Rh2Cu [P-3m1], neutral Rh vacancy, 27-atom cell | HSE12s | density of states within about 0.4 eV of the Fermi level 0.717 states/eV per atom
La<sub>3</sub>AuAl<sub>3</sub>Si<sub>2</sub> [P31m, no. 157], neutral Al-site vacancy, supercell of 27 atoms | HSE | density of states within about 0.4 eV of the Fermi level 0.343 states/eV per atom